SrPdZn2 (R-3m) by DFT-r2SCAN -> cell volume per atom 22.3 Å³ per atom
Ti2TaSi6 (C222) by DFT-r2SCAN -> first-neighbor distance r(Si–Si) 2.53 Å, minimum titanium–silicon bond distance d_min 2.58 Å, minimum tantalum–silicon bond distance d_min 2.62 Å
Pt12ZnGa3 (P4/mmm) by DFT-r2SCAN -> minimum platinum–gallium bond distance d_min 2.74 Å, first-neighbor distance r(Pt–Pt) 2.76 Å, minimum platinum–zinc bond distance d_min 2.76 Å
BaSmCl5 (C2/c) by r²SCAN+rVV10 -> cell volume per atom 25.9 Å³ per atom